Computed values

ScNb2B4 (Immm) | WC | density of states N(E) averaged over approximately E_F ± 0.2 eV 0.230 states/eV per atom
Sn4SeTe3 (R-3m) | SevenNet-0 (machine-learned potential) | formation enthalpy -0.35 eV per atom